formula, symmetry, case, theory, DOS near E_F (about ±0.4 eV) [states/eV per atom]
MgPdGa, I4mm, "neutral Mg on the Ga site (Mg_{Ga}), 27-atom host supercell", r2SCAN, 0.291